Computed values

Q: What does HSE06 (partly with r²SCAN force constants) + T-matrix and Boltzmann transport give for Au incorporated on the C sublattice in 3C-silicon carbide (F-43m) (charge +3, no free-carrier scattering, 1e20 defects/cm³) (remark: the same calculation in r2SCAN missed its lab check on dopants that give free carriers; the defect's scattering is probably a little low; from a small supercell, whose images affect the defect strongly)?
A: The reduction of the lattice thermal conductivity at 300 K is 70 % and the added thermal resistivity at 300 K is 4.3 m K/kW.